hybrid DFT (HSE06) predicts that orthorhombic ordered Cs₀.₇₅Rb₀.₂₅Cl (#65) has a calculated energy band gap of 6.2 eV.

hybrid DFT (HSE06) predicts that tetragonal CuAg₄F₅ (#87) has a calculated energy band gap of 0.0 eV.

hybrid DFT (HSE06) gives triclinic C₂₀H₁₅N₃O (#2) a calculated energy band gap of 3.7 eV.

DFT (r2SCAN) gives Na2CaLuF8 (I-4m2) a calculated energy band gap of 0.0 eV.